Calculated properties

alpha-quartz SiO2 [P3_221], B_i, charge +3, C2 symmetry | DFT (r2SCAN) | mean distance from B to 4 O neighbours (for the defect's B) 1.514 Å | net spin moment 0 μB
hafnon (HfSiO4), B_Si, charge -1, D2d symmetry | PBEsol at r²SCAN's lattice | mean distance from B to 4 O neighbours (for the defect's B) 1.511 Å